Computed values

Sr2ScPd3As4 (space group #115) | DFT-r2SCAN | electric field gradient Vzz at Sr 1.13 ×10²¹ V/m² | strontium electric field gradient (EFG) asymmetry parameter 0.01 | absolute value of eQV_zz/h at the strontium nucleus 8.35 MHz | highest Sr NQR frequency 1.39 MHz | electric field gradient Vzz at Sc 1.44 ×10²¹ V/m² | scandium electric field gradient (EFG) asymmetry parameter 0.00
Cs2Sn2Sb2Te (space group #12) | r²SCAN+rVV10 | electric field gradient Vzz at Sb 12.2 ×10²¹ V/m² | antimony electric field gradient (EFG) asymmetry parameter 0.57 | absolute value of eQV_zz/h at the antimony nucleus 161 MHz | highest Sb NQR frequency 45.7 MHz | electric field gradient Vzz at Te 67.6 ×10²¹ V/m² | tellurium electric field gradient (EFG) asymmetry parameter 0.14
CeMgPd (space group #189) | DFT-r2SCAN | electric field gradient Vzz at Mg 0.55 ×10²¹ V/m² | magnesium electric field gradient (EFG) asymmetry parameter 0.41 | absolute value of eQV_zz/h at the magnesium nucleus 2.64 MHz | highest Mg NQR frequency 0.768 MHz
Ca2Cu2Zn (space group #15) | DFT-r2SCAN | electric field gradient Vzz at Ca 1.70 ×10²¹ V/m² | calcium electric field gradient (EFG) asymmetry parameter 0.84 | absolute value of eQV_zz/h at the calcium nucleus 1.68 MHz | highest Ca NQR frequency 0.332 MHz | electric field gradient Vzz at Cu 4.96 ×10²¹ V/m² | copper electric field gradient (EFG) asymmetry parameter 0.46
Mn3FeN3 (space group P63/mmc) | DFT-r2SCAN | electric field gradient Vzz at N -0.54 ×10²¹ V/m² | nitrogen electric field gradient (EFG) asymmetry parameter 0.60 | absolute value of eQV_zz/h at the nitrogen nucleus 0.269 MHz | highest N NQR frequency 0.242 MHz
C12H10Na2O6P2 (space group #15) | r²SCAN+rVV10 | electric field gradient Vzz at P 3.86 ×10²¹ V/m² | phosphorus electric field gradient (EFG) asymmetry parameter 0.26
Zr4SnN2S (space group #187) | DFT-r2SCAN | electric field gradient Vzz at S 3.58 ×10²¹ V/m² | sulfur electric field gradient (EFG) asymmetry parameter 0.00 | absolute value of eQV_zz/h at the sulfur nucleus 6.01 MHz | highest S NQR frequency 3.01 MHz
ZrNbGe (space group #139) | DFT-r2SCAN | electric field gradient Vzz at Zr -5.46 ×10²¹ V/m² | zirconium electric field gradient (EFG) asymmetry parameter 0.00 | absolute value of eQV_zz/h at the zirconium nucleus 23.2 MHz | highest Zr NQR frequency 6.97 MHz | electric field gradient Vzz at Nb -1.67 ×10²¹ V/m² | niobium electric field gradient (EFG) asymmetry parameter 0.93